Simulation summary

1. Ca3MnNiO6 (R-3c), -1.2% biaxial strain parallel to (11-20): DFT (PBEsol) (remark: not the ground state) onset of the high-absorption region (α ≥ 10/μm) 2.870 eV, spectral reflectance at 589 nm 19.03 %, n(589 nm) 2.538, k (589 nm) 0.143, n(193 nm) 1.982, k (193 nm) 1.040
2. Na2S4TaV (P-6): r2SCAN meta-GGA onset of the high-absorption region (α ≥ 10/μm) 1.392 eV, spectral reflectance at 589 nm 39.81 %, n(589 nm) 2.779, n(193 nm) 2.155, k (193 nm) 1.606
3. NaCdF3 (R3c), -2% uniaxial strain along [11-20]: r2SCAN meta-GGA onset of the high-absorption region (α ≥ 10/μm) 5.633 eV, spectral reflectance at 589 nm 3.436 %, n(589 nm) 1.455, k (589 nm) 0.000, n(193 nm) 1.617, k (193 nm) 0.259
4. Bi2Ge2S5 (P-3m1), +2.4% biaxial strain parallel to (0001): r2SCANh onset of the high-absorption region (α ≥ 10/μm) 1.828 eV, spectral reflectance at 589 nm 47.81 %, n(589 nm) 5.331, k (589 nm) 0.883, n(193 nm) 0.769, k (193 nm) 1.985
5. Ba2BiTaO6 (R-3): r2SCAN meta-GGA onset of the high-absorption region (α ≥ 10/μm) 3.600 eV, spectral reflectance at 589 nm 16.68 %, n(589 nm) 2.380, k (589 nm) 0.000, n(193 nm) 1.876, k (193 nm) 1.509
6. K2LiAlH6 (Fm-3m): DFT (PBEsol) onset of the high-absorption region (α ≥ 10/μm) 4.843 eV, spectral reflectance at 589 nm 11.80 %, n(589 nm) 2.047, k (589 nm) 0.000, n(193 nm) 1.832, k (193 nm) 1.951
7. YScO3 (Pnma), -3% uniaxial strain along [001]: HSE06 hybrid DFT onset of the high-absorption region (α ≥ 10/μm) 6.661 eV, spectral reflectance at 589 nm 11.25 %, n(589 nm) 2.010, k (589 nm) 0.000, n(193 nm) 2.671, k (193 nm) 0.013
8. Al4As3B2N2P (P1), 5 GPa: evGW0@r2SCAN onset of the high-absorption region (α ≥ 10/μm) 3.283 eV, spectral reflectance at 589 nm 25.60 %, n(589 nm) 3.047, k (589 nm) 0.053, n(193 nm) 2.813, k (193 nm) 2.629
9. Ag6O7Si2 (P2/c), uniaxial ε_[010] = +3%, ε⊥ = 0: r2SCAN0 onset of the high-absorption region (α ≥ 10/μm) 3.764 eV, spectral reflectance at 589 nm 12.24 %, n(589 nm) 2.076, k (589 nm) 0.000, n(193 nm) 2.111, k (193 nm) 0.699
10. F3P (Ama2): evGW0@PBEsol onset of the high-absorption region (α ≥ 10/μm) 10.74 eV, k (589 nm) 0.000
11. Al2B6N5P3 (P3m1), uniaxial ε_[1-100] = +2%, ε⊥ = 0: r2SCAN meta-GGA onset of the high-absorption region (α ≥ 10/μm) 3.720 eV, spectral reflectance at 589 nm 21.33 %, n(589 nm) 2.716, k (589 nm) 0.021, n(193 nm) 3.136, k (193 nm) 1.414
12. CsLa2O4Rb (P-6m2): HSE06 hybrid DFT onset of the high-absorption region (α ≥ 10/μm) 5.532 eV, spectral reflectance at 589 nm 9.386 %, n(589 nm) 1.883, k (589 nm) 0.000, n(193 nm) 2.282, k (193 nm) 0.328
13. O6PdTa2 (P-42_1m): HSE06 hybrid DFT onset of the high-absorption region (α ≥ 10/μm) 1.698 eV, spectral reflectance at 589 nm 44.39 %, n(589 nm) 1.574, k (589 nm) 2.167, n(193 nm) 2.747, k (193 nm) 1.415
14. AlSCl (R3m), +1.6% uniaxial strain along [11-20]: rev-vdW-DF2 onset of the high-absorption region (α ≥ 10/μm) 4.716 eV, spectral reflectance at 589 nm 13.53 %, n(589 nm) 2.164, k (589 nm) 0.000, n(193 nm) 2.182, k (193 nm) 1.587
15. AlGaO3 (Pnma): HSE06 hybrid DFT onset of the high-absorption region (α ≥ 10/μm) 5.729 eV, spectral reflectance at 589 nm 9.194 %, n(589 nm) 1.870, k (589 nm) 0.000, n(193 nm) 2.132, k (193 nm) 0.259
16. Bi2InO4F (C2/m), -1.6% biaxial strain in the (001) plane: HSE06 hybrid DFT onset of the high-absorption region (α ≥ 10/μm) 4.443 eV, spectral reflectance at 589 nm 15.89 %, n(589 nm) 2.326, k (589 nm) 0.000, n(193 nm) 2.471, k (193 nm) 1.440
17. As4BeSi2Zn (I-42m): HSE06 hybrid DFT onset of the high-absorption region (α ≥ 10/μm) 2.650 eV, spectral reflectance at 589 nm 31.03 %, n(589 nm) 3.503, k (589 nm) 0.198, n(193 nm) 1.897, k (193 nm) 2.941
18. AlLiS2 (R3m): HSE06 hybrid DFT onset of the high-absorption region (α ≥ 10/μm) 5.415 eV, spectral reflectance at 589 nm 15.40 %, n(589 nm) 2.292, k (589 nm) 0.000, n(193 nm) 3.546, k (193 nm) 1.087
19. CdPb5S3Te3 (P3m1): GW (G0W0@r2SCAN) onset of the high-absorption region (α ≥ 10/μm) 1.669 eV, spectral reflectance at 589 nm 50.77 %, n(589 nm) 5.545, k (589 nm) 1.489, n(193 nm) 1.187, k (193 nm) 1.577
20. BaSrO4 (C2/m), at 16 GPa: DFT (PBEsol) onset of the high-absorption region (α ≥ 10/μm) 6.329 eV, spectral reflectance at 589 nm 11.72 %, n(589 nm) 2.041, k (589 nm) 0.000, n(193 nm) 2.734, k (193 nm) 0.206
21. AuP3O8 (C2/m): HSE06 hybrid DFT onset of the high-absorption region (α ≥ 10/μm) 6.953 eV, spectral reflectance at 589 nm 5.312 %, n(589 nm) 1.599, k (589 nm) 0.000, n(193 nm) 1.787, k (193 nm) 0.081
22. Mg2HfO4 (C2/m): mTASK onset of the high-absorption region (α ≥ 10/μm) 7.559 eV, spectral reflectance at 589 nm 5.942 %, n(589 nm) 1.645, k (589 nm) 0.000, n(193 nm) 1.904, k (193 nm) 0.001
23. InSSbSe2 (P3m1), uniaxial ε_[11-20] = +1%, ε⊥ = 0: r2SCAN+rVV10 onset of the high-absorption region (α ≥ 10/μm) 1.752 eV, spectral reflectance at 589 nm 48.19 %, n(589 nm) 4.585, k (589 nm) 2.051, n(193 nm) 1.083, k (193 nm) 1.605
24. Ca3CdO4 (Pmmm): GW (G0W0@r2SCAN) onset of the high-absorption region (α ≥ 10/μm) 5.203 eV, spectral reflectance at 589 nm 9.767 %, n(589 nm) 1.909, k (589 nm) 0.000, n(193 nm) 2.246, k (193 nm) 0.420